Computed values

* Pt₃Te₂Se₄, two-dimensional (2D) nanosheet: HSE06 hybrid DFT calculated band gap 1.63 eV
* rock-salt ZrN, (001) surface plane, 20.5 Å film: DFT (PBE) calculated band gap 0.00 eV; vs measured: bulk ZrN (NaCl type, Fm-3m): band gap 0 eV (a metal, no gap)
* BiSb₃Se₃Te₃ (Cm), two-dimensional (2D) nanosheet, 1 layer: HSE06 hybrid DFT calculated band gap 1.17 eV
* Ti₈Al₂C₃N₃ (P3m1): DFT (PBE) calculated band gap 0.00 eV